{"formula": "Y4P2Te3", "sg": "P-6m2, No. 187", "xc": "MACE-MPA-0 (machine-learned potential)", "lowest zone-center optical phonon frequency (negative if imaginary) [cm^-1]": -67.25}
{"formula": "Mg2Pb", "sg": "Fm-3m", "case": "-0.75% biaxial strain in the (001) plane", "xc": "PET-OMat-S (machine-learned potential)", "lowest zone-center optical phonon frequency (negative if imaginary) [cm^-1]": 163.7}